zincblende Si0.5Ge0.5, (110) in-plane biaxial strain of +2.4% | PET-MAD-S 1.6 (machine-learned potential) | volume per atom 22.2 Å3/atom